DFT results

a-Al₂O₃ (7.2 OH/nm²), Al atom (in C6H19AlN3; bonded to 3 N, and to O of the surface) of reacted Al(NMe2)3 (turned into C6H19AlN3 (with H from the slab, on Al and O)), coverage 0.90 per nm² by HSE06 ΔSCF on r2SCAN+rVV10 geometries (remark: its lab check passed, but had no case like this; one small patch, and a learned potential made the glass; the surface is metastable, as it has a lower form; its calibration, in a metal, may not carry over; other products may be lower) → Al 2p3/2 core-electron binding energy (CEBE) from the adsorbate-free substrate's vacuum level on a scale anchored to one measured line 79.24 eV
clean RuAl(110) surface, surface Al atom (bonded to 6 Ru and 3 Al, and to In of the adsorbate; level with the adsorbate-free surface's top heavy atom; one of 2 alike) beside reacted InMe3 (split into CH3In (on Al and Ru) and 2 × CH3 (on Al and Ru)), coverage 1.00 per nm² by r2SCAN ΔSCF on r2SCAN+rVV10 geometries (remark: its lab check passed, but had no case like this; its calibration, in a metal, may not carry over; other products may be lower) → Al 2p3/2 BE (vs. E_F, one-point calibration to experiment) 71.88 eV
clean NiAl(110) surface, surface Al atom (bonded to 6 Ni and 3 Al, and to O of the adsorbate; 0.1 Å above the adsorbate-free surface's top heavy atom) beside intact adsorbed COS, coverage 1.08 per nm² by PBEsol ΔSCF on r2SCAN+rVV10 geometries (remark: its lab check passed, but had no case like this; its calibration, in a metal, may not carry over; at best metastable, as a reacted form is lower) → Al 2p3/2 BE (vs. E_F, one-point calibration to experiment) 72.98 eV